First-principles data

Q: What does optB88-vdW//r2SCAN+rVV10 give for the reaction [C5H7O2]* + MoCl5 → Cl* + [C5H7O2]MoCl4* at a full inhibitor layer of acetylacetone (enol) (bound by Hacac + OH* → C5H7O2* + H2O; 3.3 per nm²) on a-HfO2 with an OH site density of 6.7 sites/nm² (slab cell with a surface area of 1.19 nm²) (remark: not checked against measurements; an electron may have moved between the precursor and the surface; one patch of a glass that a learned potential made; the adsorbed precursor is ionized, so this holds only at about one per cell)?
A: The E_TS − E_IS, with the adsorbed state as initial state (IS) is 1.46 eV.

Task: estimate the transition-state theory on r2SCAN+rVV10 result for bis(cyclopentadienyl)dimethylhafnium adsorbed on a full inhibitor layer of trimethoxy(propyl)silane (bound by Si(nPr)(OMe)3 → SiC6H15O3* + ½ H2; 1.9 per nm²), less one molecule per cell, on bare Ru(0001) surface (1.57 nm² periodic slab, gas held at 10 Pa) (remark: not checked against measurements; with estimated vibrations).
Answer: lg θ_eq for molecular adsorption at 250 °C, with no reactions considered 0.0

Task: estimate the transition-state theory on rev-vdW-DF2//r2SCAN+rVV10 result for the reaction 2 PC4H10O3* → PC4H10O2* + PC4H9O3* + HO* at a full inhibitor layer of butylphosphonic acid (bound by BuPO3H2 → PC4H10O3* + ½ H2; 5.6 per nm²) on bare TiN(100) (1.78 nm² cell) (remark: r2SCAN+rVV10 missed its lab check on layers' densities and losses; faster ways of decomposing weren't searched; other bonds change too; the product can fall back, so it assumes a further step that takes 1 s; the products may lie far above their lowest places; with estimated vibrations).
Answer: log10 of the net turnover frequency in s⁻¹ at 150 °C, neglecting competing reactions -29.6, log10 of the net turnover frequency in s⁻¹ at 250 °C, neglecting competing reactions -24.0, log10 of the net turnover frequency in s⁻¹ at 350 °C, neglecting competing reactions -20.2 and log10 of the net turnover frequency in s⁻¹ at 450 °C, neglecting competing reactions -17.4

Task: estimate the transition-state theory on HSE06-D3(BJ)//r2SCAN+rVV10 result for the reaction Ru(tmm)(CO)3 → Ru(tmm)(CO)2* + CO (Ru(tmm)(CO)3 = tricarbonyl(trimethylenemethane)ruthenium) at a full inhibitor layer of phenylphosphonic acid (bound by PhPO3H2 + OH* → PC6H6O3* + H2O; 3.4 per nm²), less one molecule per cell, on a-SiO2 with an OH site density of 4.1 sites/nm² (1.45 nm² periodic slab, gas held at 10 Pa) (remark: not checked against measurements; a higher saddle may lie on the way; an upper limit; assumes that the by-product leaves freely; from a constrained structure, not a true saddle; one patch of a glass that a learned potential made; the constraint may raise the top; the final products' energy is unknown; the slab has a lower form; with estimated vibrations).
Answer: log10 of the net turnover frequency in s⁻¹ at 150 °C, neglecting competing reactions -31.6, log10 of the net turnover frequency in s⁻¹ at 250 °C, neglecting competing reactions -25.9 and log10 of the net turnover frequency in s⁻¹ at 350 °C, neglecting competing reactions -22.0

Q: What does rev-vdW-DF2//r2SCAN+rVV10 give for the reaction HfCp(OMe)3 → Hf(C5H5)(OMe)2* + OMe* (HfCp(OMe)3 = (cyclopentadienyl)trimethoxohafnium) at a full inhibitor layer of butanethiol (bound by BuSH → C4H9S* + ½ H2; 6.1 per nm²) on bare Cu(111) (1.48 nm² cell) (remark: not checked against measurements; a surface atom is drawn up, over an unknown barrier; from a constrained structure, not a true saddle)?
A: The apparent activation energy relative to the separated reactants is 3.63 eV, the E_TS − E_IS, with the adsorbed state as initial state (IS) is 4.02 eV and the E_TS(inhibited) − E_TS(uninhibited), each at its best site is 3.79 eV.

Task: estimate the r2SCAN+rVV10 result for the reaction Hf(MeCp)2Me2 → C14H19Hf* + H* (by C-H scission; Hf(MeCp)2Me2 = dimethylbis(methylcyclopentadienyl)hafnium) at a full inhibitor layer of acetylacetone (enol) (bound by Hacac → C5H7O2* + ½ H2; 2.7 per nm²) on bare W(110) surface (slab cell with a surface area of 1.48 nm²).
Answer: d(C–H) of the reacting pair at the TS 1.85 Å, d(H–W) of the reacting pair at the TS 1.91 Å and d(C–W) of the reacting pair at the TS 3.03 Å

Task: estimate the transition-state theory on r2SCAN+rVV10 result for the reaction C3H9OSi* + H* → C3H10OSi at a full inhibitor layer of (dimethylamino)trimethylsilane (bound by SiMe3(NMe2) + H* → SiC3H9* + C2H7N; 2.5 per nm²) on amorphous RuO2 film on Ru(0001) bearing 3.8 OH/nm² (model of the native oxide on Ru) (slab cell with a surface area of 1.57 nm²) (remark: this method missed its lab check on layers' densities and losses; its electronic state is in doubt; one patch of a glass that a learned potential made; the loss may only thin the layer).
Answer: log10 of the net turnover frequency in s⁻¹ at 150 °C, neglecting competing reactions -4.1, log10 of the net turnover frequency in s⁻¹ at 250 °C, neglecting competing reactions 0.4, log10 of the net turnover frequency in s⁻¹ at 350 °C, neglecting competing reactions 3.4 and log10 of the net turnover frequency in s⁻¹ at 450 °C, neglecting competing reactions 5.6